Simulation summary

[MACE-MPA-0 (machine-learned potential)] B8 Cr3 V1 (space group P6/mmm): elastic Debye temperature = 1015 K